| Compound | System | Method | Result |
|---|---|---|---|
| gaseous GeMe2(NMe2)⁻ | singlet, anion of: (dimethylamido)dimethylgermanium | ωB97X-D3(BJ) | shortest center-to-ligand Ge-C distance 2.033 Å; maximum Ge–C distance (central atom to ligand) 2.049 Å; R_Ge–N 1.959 Å; C–Ge–C valence angle 95 degrees; smallest angle between Ge–C and Ge–N bonds at the same Ge atom 97 degrees; largest ∠C–Ge–N 99 degrees |
| gaseous GeMe3(NH2) | name: aminotrimethylgermane | ωB97X-D3(BJ) | shortest center-to-ligand Ge-C distance 1.947 Å; maximum Ge–C distance (central atom to ligand) 1.957 Å; R_Ge–N 1.853 Å; smallest angle subtended at germanium by two bonded carbon atoms 110 degrees; max. bond angle C-Ge-C 112 degrees; smallest angle between Ge–C and Ge–N bonds at the same Ge atom 106 degrees |